Simulation summary

Calculations on rhombohedral F6 H3 N1 (R3) (element: N, hole: half) with r2SCAN, with half a hole yield an energy of the first inflection point in the half-core-hole (HCH) nitrogen K-edge XANES of 405.50 eV, a N K-edge first peak position (half core hole) of 405.90 eV, a photoabsorption cross section σ at the first maximum of the nitrogen K edge in the half-core-hole approximation of 26.585 Mb and a position of the most intense N K-edge XANES peak in the half-core-hole approximation of 405.90 eV.